A Ti atom (in C4H12N2Ti; bonded to 2 N, and to 3 O of the surface) of the adsorbed product of the step O-H* + O-Ti(NMe2)3* → (O)2Ti(NMe2)2* + HNMe2 (earlier: Ti(NMe2)4 binds at O-H and loses NMe2 as HNMe2) on amorphous Ta₂O₅ bearing 4.7 OH groups per square nanometer (adsorbed at an areal density of 0.79/nm²) was studied in HSE06 ΔSCF on r2SCAN+rVV10 geometries (remark: not checked against measurements; one small patch, and a learned potential made the glass; the surface is metastable, as it has a lower form; the product may have lower forms; less sure for a transition metal in a compound), where its core-level Ti 2p3/2 binding-energy shift (relative to Ti bonded to 4 N in gaseous Ti(NMe2)4) equals 0.41 eV.

the reaction SiF4* → SiF3* + F* on Ir(100) was studied in r2SCAN+rVV10//rev-vdW-DF2 (remark: the same calculation in rev-vdW-DF2 missed its lab check), where its activation energy from the adsorbed reactant equals 0.77 eV and its Ea,app (from the gas-phase reactant) equals 0.45 eV.